Simulation summary

amorphous In-Ga-Zn-O (In:Ga:Zn = 1:2:1), H on metal at an O vacancy holding two H (charge 0) by HSE06 on r²SCAN geometries (remark: such values missed their lab check, which had only other elements; a learned potential made the glass; some sites include a lasting rearrangement of the glass) → site-averaged ²H quadrupolar coupling magnitude abs(C_Q) over 3 sites bonded to 1 In and 1 Zn 0.070 MHz